compound; symmetry; method; remark; result
GdSn2NbV8O28; P-1; DFT (r2SCAN); the magnetic order is undecided; "maximum atomic magnetic moment μ_max 6.85 μB; volume magnetization μ_0M 0.12 T; energetic preference for ferromagnetism over the lowest-lying alternative ordering 0.0 meV per magnetic atom"
Ta2Ru3; I4/mmm; DFT (r2SCAN); the magnetic order is undecided; "maximum atomic magnetic moment μ_max 0.26 μB; volume magnetization μ_0M 0.07 T; magnitude of the spin polarization at the Fermi level 43 %; energetic preference for ferromagnetism over the lowest-lying alternative ordering 1 meV per magnetic atom"
Mn2ThU7N16; P4/mmm; DFT (r2SCAN); -; "maximum atomic magnetic moment μ_max 2.48 μB; volume magnetization μ_0M 0.00 T; magnitude of the spin polarization at the Fermi level 0.00 %"
YHg2; P6/mmm; DFT (r2SCAN); -; "maximum atomic magnetic moment μ_max 0.14 μB; volume magnetization μ_0M 0.04 T; magnitude of the spin polarization at the Fermi level 31 %; energetic preference for ferromagnetism over the lowest-lying alternative ordering 11 meV per magnetic atom"
Co3NiPd2; Pm; DFT (r2SCAN); -; "maximum atomic magnetic moment μ_max 2.13 μB; volume magnetization μ_0M 1.15 T; magnitude of the spin polarization at the Fermi level 59 %; energetic preference for ferromagnetism over the lowest-lying alternative ordering 104 meV per magnetic atom"
Ac2FeGaO6; R32; DFT (r2SCAN); -; "maximum atomic magnetic moment μ_max 3.83 μB; volume magnetization μ_0M 0.00 T; energetic preference for ferromagnetism over the lowest-lying alternative ordering -191 meV per magnetic atom"
Ta3Mo18Tc4S47; P3; r²SCAN+rVV10; the magnetic order is undecided; "maximum atomic magnetic moment μ_max 2.74 μB; volume magnetization μ_0M 0.03 T; energetic preference for ferromagnetism over the lowest-lying alternative ordering 0.0 meV per magnetic atom"
Gd7HfV7SiO32; Cm; hybrid DFT (HSE06); the magnetic order is undecided; "maximum atomic magnetic moment μ_max 6.89 μB; volume magnetization μ_0M 0.13 T; energetic preference for ferromagnetism over the lowest-lying alternative ordering -1 meV per magnetic atom"